Calculated properties

diffusion of P atoms along the Σ5 (210) symmetric tilt grain boundary ([001] tilt axis) in bcc Mo
functional: RPBE
remark: the same calculation in r2SCAN missed its lab check
energy of substitutional P relative to the lowest-energy P configuration there: 0.00 eV
ΔE(P_Mo–V_Mo) vs. the lowest-energy P configuration there: 1.34 eV

diffusion of P along the (10-11)[1-210] symmetric tilt GB in hcp Ru
functional: GGA-PBEsol
remark: the same calculation in r2SCAN missed its lab check
energy of substitutional P relative to the lowest-energy P configuration there: 0.00 eV
ΔE(P_Ru–V_Ru) vs. the lowest-energy P configuration there: 1.83 eV
energy penalty for P as an interstitial or interstitialcy relative to its most stable state there: 2.21 eV